SnSi2C3 (Imm2, no. 44), (100)-oriented surface, t_film = 8.1 Å by DFT (PBE) -> electron affinity χ 4.85 eV
η2-AlCu (C2/m), Zn substituting for Cu (site 2 of 3), 20% Zn by r2SCAN meta-GGA (remark: doubtful: two programs disagree under PBEsol) -> relative change in volume per atom 2.821 %
Ni2GeSi (P21/m, no. 11), (010)-oriented surface, t_film = 10.1 Å by PET-OMat-S (machine-learned potential) -> specific surface energy 1.50 J/m^2
monoclinic AlGaO3, (100)-oriented surface, t_film = 17.5 Å by DFT (PBEsol) -> specific surface energy 0.77 J/m^2
Al4P3As (R3m), (11-20) surface, 5.9 Å film by DFT (PBE) -> average nearest-neighbor distance 2.368 Å, distance between the top and bottom atomic planes of the slab 4.553 Å, separation of the closest pair of atoms 2.332 Å
Mg3P2 (P-3m1, no. 164), point defect P_i^×, 30-atom supercell by DFT (PBEsol) -> largest displacement magnitude among host-lattice atoms 1.827 Å
Ga2In2SSe3 (P3m1, no. 156), point defect Br_S, sublattice concentration 1/4 by r2SCAN meta-GGA (remark: doubtful: the moment doesn't fit the electron count, so bands are partly filled on this k-mesh) -> total spin magnetic moment of the cell 0.556 μ_B, maximum atom-resolved spin moment 0.036 μ_B
MoSeTe (R3m, no. 160), 2D sheet, 1 ML by rVV10 (remark: doubtful) -> E_vac − E_VBM 5.60 eV